## gas-phase reaction Ru(iPr-amd)2(CO)2 → Ru(iPr-amd)2(CO) + CO, iPr-amd: N,N'-diisopropylacetamidinato
PBE0-D3(BJ) results
d(Ru-C) to the leaving ligand in the reactant: 1.853 Å
total Mayer-Wiberg bond order to the leaving ligand: 1.09
relaxed bond stiffness (inverse compliance) of the bond being cleaved: 330 N/m
Σq_Bader over the atoms of the leaving ligand, reactant state: -0.19 e
vertical electronic dissociation energy (unrelaxed fragments): 251 kJ mol⁻¹

## m-ZrO2(-111) hydroxylated with 4.5 bridging OH nm⁻², reaction MoO2Cl2 → MoO2Cl* + Cl*, 1.33 nm² cell, gas at 10 Pa
transition-state theory on rev-vdW-DF2//r2SCAN+rVV10 results
remark: this method missed its lab check on sticking probabilities; includes a rearrangement of the surface; other bonds change too; the product can fall back, so it assumes a further step that takes 1 s; with estimated vibrations
base-10 logarithm of the per-site net rate in s⁻¹ at 150 °C, assuming no competing reactions: -0.9
base-10 logarithm of the per-site net rate in s⁻¹ at 250 °C, assuming no competing reactions: -0.7
base-10 logarithm of the per-site net rate in s⁻¹ at 350 °C, assuming no competing reactions: -0.7
base-10 logarithm of the per-site net rate in s⁻¹ at 450 °C, assuming no competing reactions: -0.7